Formula	Symmetry	System	Theory	Specific surface energy [J/m²]
Au1 Ge2 Zr2	P4/mbm, no. 127	(100) surface plane, slab thickness = 10.2 Å	DFT-PBEsol	1.77